First-principles data

Crystal  System  Theory  Remark  Classical electron-capture energy barrier from the crossing of the configuration-coordinate curves, initial charge -3 [eV]  non-radiative electron-capture barrier by Marcus theory, starting from charge state -3 [eV]
ferroelectric orthorhombic HfO2  Ta_Hf, spin state with total moment 0 μB for defect charge -3 and 1 μB for defect charge -4  HISS  such barriers missed their lab check, and real ones can be far lower  0.04  0.05